First-principles data

Formula  Symmetry  System  Theory  Remark  Result
the Rh vacancy on Rh/Si-terminated MnP-type RhSi(010)  -  ideal cut  r2SCAN  not checked against measurements  effective formation energy (against the bulk, stoichiometric crystal at 300 °C) 0.80 eV
Al adatom on Al-terminated L12 Al3Zr(110)  -  ideal cut, lowest-energy termination  RPBE  not checked against measurements  effective formation energy (against the bulk, stoichiometric crystal at 300 °C) 0.42 eV
RuSi  Pm-3m  Ru vacancy  RPBE  the same calculation in r2SCAN missed its lab check on diffusion in compounds  effective formation energy (stoichiometric crystal at 300 °C) 0.66 eV